compound	space group	functional	bulk modulus [GPa]
GaCsSiO4	P63, #173	r²SCAN	71